Computed values

1. hexagonal NbMoPt₆ intermetallic (P6̄m2): LDA DOS within ~0.4 eV of EF 0.682 states/eV per atom
2. Hf2Ta3WC6 (P-3m1): MS1 DOS within ~0.4 eV of EF 0.291 states/eV per atom
3. monoclinic Ag₄SiGeSe₂S₄ (Cm): vdW-DF3-opt1 DOS within ~0.4 eV of EF 0.101 states/eV per atom
4. BaZn (P4/mmm): GGA-PBEsol DOS within ~0.4 eV of EF 0.807 states/eV per atom, Drude plasma energy ħω_p averaged over directions 5.056 eV, product of resistivity and electron mean free path, averaged over directions 13.03 10⁻¹⁶ Ω m², energy per atom referenced to the CsCl-type structure -0.59 meV/atom
5. SrNi2Al9 (P6/mmm): r²SCAN+rVV10 DOS within ~0.4 eV of EF 0.325 states/eV per atom
6. orthorhombic Zr₄Ta₄SiGe₃ (Amm2): r²SCAN DOS within ~0.4 eV of EF 0.470 states/eV per atom
7. cubic Mo₃Ni intermetallic (Pm3̄n): HSE DOS within ~0.4 eV of EF 0.785 states/eV per atom, maximum phonon frequency at Γ (simulation cell) 250.2 cm⁻¹
8. orthorhombic TiAg₂Au intermetallic (Fmmm): LDA DOS within ~0.4 eV of EF 1.172 states/eV per atom, largest atomic spin magnetic moment 0.001 μB, degree of spin polarisation around EF 20.32 %
9. tetragonal Ge₁₃C (I4̄m2), biaxial ε∥ = -2%, (001) plane: GGA-PBEsol DOS within ~0.4 eV of EF 0.104 states/eV per atom, E_strain 7.382 meV/atom, average in-plane stress (σxx + σyy)/2 (tensile > 0) -2.909 GPa
10. Nb2Au (P-1): HSE DOS within ~0.4 eV of EF 0.666 states/eV per atom
11. tetragonal PbGeTe₄ (I422): HSE DOS within ~0.4 eV of EF 0.123 states/eV per atom, maximum phonon frequency at Γ (simulation cell) 184.2 cm⁻¹
12. tetragonal V₂Ru₃Zn intermetallic (P4/mmm): LDA DOS within ~0.4 eV of EF 0.729 states/eV per atom
13. tetragonal Sc₂HfInC (scandium hafnium indium carbide) (P4/mmm): LDA DOS within ~0.4 eV of EF 0.422 states/eV per atom
14. orthorhombic BaMnNiSb₂ (barium manganese nickel antimonide) (F222): HSE (remark: doubtful: it relaxed to a cell whose proportions differ from the given one's by over 8%) DOS within ~0.4 eV of EF 0.211 states/eV per atom, degree of spin polarisation around EF 84.45 %, largest atomic spin magnetic moment 4.379 μB
15. orthorhombic Mg₂Mn₂SiGe (Imma): PBEsol+SOC (remark: not the ground state) DOS within ~0.4 eV of EF 0.637 states/eV per atom, largest atomic spin magnetic moment 2.290 μB, highest atom-resolved orbital moment mL in absolute value 0.025 μB
16. orthorhombic Ti₄Ta₄SiGe₃ (Amm2), +2.4% biaxial (100) strain at constant perpendicular cell length: GGA-PBEsol DOS within ~0.4 eV of EF 0.642 states/eV per atom, E_strain 23.18 meV/atom, average in-plane stress (σxx + σyy)/2 (tensile > 0) 8.795 GPa
17. monoclinic CSi₃ (P2/m): GGA-PBEsol DOS within ~0.4 eV of EF 0.186 states/eV per atom, maximum phonon frequency at Γ (simulation cell) 827.1 cm⁻¹
18. orthorhombic TaCo₂Cu intermetallic (Immm): HSE DOS within ~0.4 eV of EF 0.211 states/eV per atom
19. monoclinic Sr₄Sn₄As₃P (Cm): GGA-PBEsol DOS within ~0.4 eV of EF 0.419 states/eV per atom, maximum phonon frequency at Γ (simulation cell) 250.2 cm⁻¹
20. tetragonal Ru₅NiAl₆ intermetallic (P4/mmm): HSE DOS within ~0.4 eV of EF 0.512 states/eV per atom
21. W2Mo2Ge3Si5 (P4mm): optB88-vdW DOS within ~0.4 eV of EF 0.194 states/eV per atom
22. hexagonal BaSn₂ intermetallic (P6₃/mmc): r²SCAN+SOC DOS within ~0.4 eV of EF 0.281 states/eV per atom
23. tetragonal NiAl₅ intermetallic (I4/mcm): r²SCAN DOS within ~0.4 eV of EF 0.265 states/eV per atom
24. Sc6LiCd2Ga3 (Immm): r²SCAN DOS within ~0.4 eV of EF 0.662 states/eV per atom, maximum phonon frequency at Γ (simulation cell) 367.9 cm⁻¹, energy relative to the composition-weighted average of Sc₂CdGa and Sc₂LiGa in their Fm3̄m forms -10.25 meV/atom